Within HSE06 on r2SCAN geometries, Ge (Fd-3m) doped with 1.56 at.% substitutional O (6.8×10²⁰ cm⁻³) (periodic array of neutral dopants, at the undoped r2SCAN lattice, site symmetry mm2, no spin-orbit coupling, conduction band edge taken at L) (remark: not checked against measurements; another form is close in energy, and other methods may prefer it) is found to have an E_c(Γ) − E_CBM in the undoped host of -0.043 eV, a shift of the Γ-point conduction band valley relative to E_C after doping of -0.012 eV, an undoped-host conduction valley offset from the CBM at 0.81 along Γ→X of 0.323 eV and a doping-induced shift of the conduction band valley at 0.81 of the way from Γ to X relative to the band edge of -0.083 eV.